Simulation summary

optB86b-vdW predicts that P substituting for S (site 1 of 2) in In2SeS (R3m) (1 in 8) (remark: doubtful: it includes the strain energy of another functional's geometry) has a substitution energy E_sub of 1.86 eV.
DFT-PBEsol gives the (010) surface of AgTlSe (Pnma) (9.2 Å film) a surface energy σ of 0.33 J m-2.